First-principles data

r2SCAN meta-GGA run on EuNa5O4 (P-42m, #111) finished: calculated Eg^dir = 0.54 eV
r2SCAN meta-GGA run on ZnMnSc (P4122, #91) finished: magnetic moment per atom = 0.0 μ_B/atom